r2SCAN gives Mn-substituted Mo site at the tetragonal MoSi₂(110)–β-Si₃N₄(0001) coincidence-lattice interface (energetically preferred site, 0.53 nm² of interface per solute atom, 3:1 surface cells matched at 29.9°, mismatch strain of 3.1% and 2.8% taken up by Si₃N₄) (remark: an idealized interface, with no sites tried inside the Si3N4) a shortest Mn–Si interatomic distance involving the solute of 2.30 angstrom, a shortest Mn–Mo interatomic distance involving the solute of 3.03 angstrom, a Q_Bader(Mn solute) of -0.15 e, a magnetic moment of the Mn solute (Hirshfeld) of 0.00 μ_B and a Mn solute Voronoi volume of 12.0 Å³.